| Crystal | Method | Remark | Activation energy for migration of the Ru–vacancy pair on Rh sites along [1-10] [eV] | Activation energy for migration of the Ru–vacancy pair on Rh sites along [11-4] [eV] | Activation energy for migration of the Ru interstitial or interstitialcy along [1-10] [eV] | Activation energy for migration of the Ru interstitial or interstitialcy along [11-4] [eV] |
|---|---|---|---|---|---|---|
| Ru migration along the Σ9 (221)[1-10] symmetrical tilt grain boundary in fcc Rh | DFT (r2SCAN) | this method missed its lab check | 1.01 | 1.01 | 1.01 | 1.35 |